Calculated properties

amorphous InGaZnO4, O atom (bonded to 1 In and 3 Zn; 3.96 Å from the defect) at an O vacancy holding two H (charge +2; as one H on metal and a hydroxyl; the missing O was bonded to 3 In and 1 Zn; nearest metals Zn at 1.7 Å, In at 2.2 Å, In at 2.3 Å, In at 2.5 Å and Zn at 3.0 Å) by LAK on r2SCAN geometries (remark: such values missed their lab check; a learned potential made the glass; the sign means little, as η is near 1) -> quadrupole coupling C_Q of ¹⁷O 1.28 MHz